{"formula": "amorphous SiO2 with 4.1 OH per nm²", "case": "C atom (in a molecule with no bond to the surface; bonded to H and 2 C; one of 4 alike) of intact adsorbed benzotriazole, coverage 0.69 per nm²", "xc": "r2SCAN on r2SCAN+rVV10 geometries", "remark": "one small patch, and a learned potential made the glass; the surface is metastable, as it has a lower form", "ground-state QTAIM charge of C [e]": -0.02, "Bader atomic charge q(C) in the core-hole final state, hole charge counted [e]": -1.21, "adsorbate's uptake of Bader electrons in response to core ionisation (overstates the charge transfer)": 0.08, "difference between the highest and lowest initial-state C 1s shifts of like atoms [eV]": 0.28}
{"formula": "surface-hydroxylated m-HfO2(-111) (2.3 OH_t and 2.3 OH_br per nm²)", "case": "C atom (in CHO2; bonded to H and 2 O) of reacted HCOOH (split into CHO2 (on Hf) and H (on O)), coverage 0.76 per nm²", "xc": "r2SCAN on r2SCAN+rVV10 geometries", "remark": "other products may be lower; less sure, as electrons probably drifted into a level that the hole pulls down", "Bader atomic charge q(C) in the core-hole final state, hole charge counted [e]": 0.52, "adsorbate's uptake of Bader electrons in response to core ionisation (overstates the charge transfer)": 0.33}
{"formula": "Ru(0001)-p(2×2)-O (θ = 1/4, hcp sites)", "case": "C atom (bonded to 2 H and 2 C; 1.5 Å above the adsorbate-free surface's top heavy atom) of intact adsorbed butanal, coverage 0.99 per nm²", "xc": "r2SCAN on r2SCAN+rVV10 geometries", "ground-state QTAIM charge of C [e]": 0.00, "Bader atomic charge q(C) in the core-hole final state, hole charge counted [e]": -1.08, "adsorbate's uptake of Bader electrons in response to core ionisation (overstates the charge transfer)": 0.48}